Computed values

Calculations on rhombohedral KNbO3 [R3m] with GGA-PBEsol yield a calculated bandgap of 2.1 eV.
With HSE, we obtain for MoAlSb [I4mm] a calculated bandgap of 0.0 eV.